r2SCAN predicts that kesterite Cu₂BeSnSe₄ has a formation energy of -0.49 eV per atom.